Simulation summary

At the PBEsol level, Si: the Si(001) surface with 2 Br and 2 Si added, structure 56336d shows an E − E$_{start}$ of -0.31 eV.